formula & case & functional & remark & no. of gauche bonds in tails [per cell] & average number of molecule–surface bonds [per molecule] & mean bond length between adsorbate S and surface Ti [Å] \\
\hline
uncoated rutile-phase TiO2(110) & ordered monolayer of the thiol C12H23F3S (R-SH → RS* + H*, R = 12,12,12-trifluorododecyl, H* on a surface anion), coverage 3.92 molecules nm⁻², 3 per surface cell & rev-vdW-DF2 & sensitive to the slab's thickness; not every molecule is bonded to the surface; protons moved, so the layer isn't quite the equation's product & 0 & 0.67 & 2.41 \\